Simulation summary

ScMn4Al8 in I4/mmm, #139; r2SCAN+DMFT at 600 K with a fixed double counting; resistivity change with the assumed scattering rate scaled by 0.1 53 %
Th2NiC2 in I4/mmm, #139; PBEsol with the coupling to phonons; Sommerfeld constant γ 4.73 mJ/(mol K²)